Computed values

PET-OMat-S (machine-learned potential) gives rhombohedral Ni2AgSn4 (R-3m) (remark: without LO-TO splitting) a highest phonon wavenumber at q = 0 (without LO–TO splitting) of 184 cm^-1.
DFT (PBEsol) gives tetragonal La2Pd4Ga3Si (P-4m2) (remark: without LO-TO splitting) a highest phonon wavenumber at q = 0 (without LO–TO splitting) of 281 cm^-1.
PET-OMat-S (machine-learned potential) predicts that ZrNiGa (P63/mmc) (remark: without LO-TO splitting) has a highest phonon wavenumber at q = 0 (without LO–TO splitting) of 249 cm^-1.
DFT (PBEsol) gives rhombohedral Mg2LaSbO6 (R3) (remark: without LO-TO splitting) a highest phonon wavenumber at q = 0 (without LO–TO splitting) of 653 cm^-1.
DFT (PBEsol) predicts that tetragonal ScZrP2 (P4/mmm) (remark: without LO-TO splitting) has a highest phonon wavenumber at q = 0 (without LO–TO splitting) of 356 cm^-1.
PET-MAD-S 1.6+D3(BJ) (machine-learned potential) predicts that monoclinic C7H10O5 (P21) (pressurized to 1 GPa) (remark: without LO-TO splitting) has a highest phonon wavenumber at q = 0 (without LO–TO splitting) of 3316 cm^-1.
MACE-MPA-0 (machine-learned potential) gives PdNi7 (P-6m2) (remark: without LO-TO splitting) a highest phonon wavenumber at q = 0 (without LO–TO splitting) of 269 cm^-1.
SevenNet-0 (machine-learned potential) gives V3HgN2 (P63/mmc) (remark: without LO-TO splitting) a highest phonon wavenumber at q = 0 (without LO–TO splitting) of 500 cm^-1.
PET-OMAD-S+D3(BJ) (machine-learned potential) predicts that beta-BeO ((001) plane strained biaxially by -0.5%) (remark: without LO-TO splitting) has a highest phonon wavenumber at q = 0 (without LO–TO splitting) of 976 cm^-1. When unstrained BeO (bromellite, P63mc) is measured, the highest zone-centre phonon is 1097 cm⁻¹ (Raman).
PET-OMat-S (machine-learned potential) gives Rh7Co (Fm-3m) (remark: not the ground state; without LO-TO splitting) a highest phonon wavenumber at q = 0 (without LO–TO splitting) of 246 cm^-1.
DFT (PBEsol) predicts that tetragonal IrTi4Al5 (P4/mmm) (remark: without LO-TO splitting) has a highest phonon wavenumber at q = 0 (without LO–TO splitting) of 379 cm^-1.
MACE-MPA-0 (machine-learned potential) gives cubic TiFe4In (F-43m) (remark: without LO-TO splitting) a highest phonon wavenumber at q = 0 (without LO–TO splitting) of 266 cm^-1.
DFT (PBEsol) gives cubic RbSrRhF6 (F-43m) (remark: without LO-TO splitting) a highest phonon wavenumber at q = 0 (without LO–TO splitting) of 555 cm^-1.
SevenNet-l3i5 (machine-learned potential) gives rhombohedral MgY2HfO6 (R-3) (remark: without LO-TO splitting) a highest phonon wavenumber at q = 0 (without LO–TO splitting) of 656 cm^-1.
PBEsol+D3(BJ) gives trigonal Ba2PbS3 (P-3m1) (remark: without LO-TO splitting) a highest phonon wavenumber at q = 0 (without LO–TO splitting) of 247 cm^-1.
MACE-MPA-0 (machine-learned potential) predicts that orthorhombic KCu2AsO4 (I222) (remark: without LO-TO splitting) has a highest phonon wavenumber at q = 0 (without LO–TO splitting) of 687 cm^-1.